Calculated properties

Formula & Space group & System & Method & Remark & Result \\
\hline
tetragonal Co4 Mn1 & I4/m & (101) surface plane, d_slab = 8.7 Å & SevenNet-0 (machine-learned potential) & - & surface energy 1.96 J/m² \\
trigonal Cu3 Ni2 Pt1 & P3m1 & - & r2SCAN & doubtful & formation energy 0.03 eV per atom \\
BaCaSb & P4/nmm & (100) surface, 7.4 Å film & LDA & - & computed band gap 0.00 eV \\
tetragonal Ba1 F1 Ga1 Sb1 & P4/nmm & point defect N(i) (q = 0), 32-atom cell, chemical potentials of the pure elements & rev-vdW-DF2 & doubtful: it includes the strain energy of another functional's geometry & formation energy 0.88 eV \\
monoclinic Pb2 Sr1 Te3 & C2/m & point defect Sn(Pb), 1 out of 10 & HSE06 & - & substitution energy 0.47 eV \\
monoclinic C5 Hf3 Ti2 & C2/m & point defect Ag(Ti), 1 out of 6 & PBEsol & - & substitution energy 6.97 eV \\
Ti3TaIn2C2 & P3m1 & Zr substituting for Ta, 1 in 4 & r2SCAN+SOC & doubtful: it includes the strain energy of another functional's geometry & substitution energy -0.35 eV \\
orthorhombic Al1 Ga2 N2 P1 & Imm2 & (100) surface plane, d_slab = 10.2 Å & r2SCAN+SOC & - & ionization energy 5.64 eV \\
B11 TiAg & P4/nmm & point defect Sn(Ti), 1 out of 16 & r2SCAN+D3(BJ)-ATM & - & substitution energy -0.16 eV \\
tetragonal Ga1 In2 Zr1 & P4/mmm & point defect In(Ga) (q = 0), supercell size: 32 atoms & HSE06 & - & density of states within about 0.4 eV of the Fermi level 0.346 states/eV per atom \\
monoclinic Ga1 La2 Pd2 Pt4 & C2 & - & MACE-MPA-0 (machine-learned potential) & - & formation energy -0.94 eV per atom \\
sodium monophosphide & - & (001)-cut slab, ~10 Å thick, outermost Na replaced by K & PBEsol & - & electron affinity 0.90 eV \\
LiAlSi2O6 & C2/c & (001) surface, 9.8 Å film & r2SCAN & - & ionization energy 6.53 eV \\
tetragonal Au1 Pd8 & I4/mmm & (100) surface plane, d_slab = 4.1 Å & WC & doubtful: it includes the strain energy of another functional's geometry & surface energy 2.02 J/m² \\
Ga3Bi & P4mm & Sb substituting for Bi, 1 in 8 & r2SCAN+SOC & - & density of states within about 0.4 eV of the Fermi level 0.425 states/eV per atom \\
hexagonal B4 Sc1 Y1 & P6/mmm & point defect Zr(Y), 1 out of 9 & r2SCAN+rVV10 & - & substitution energy -1.02 eV \\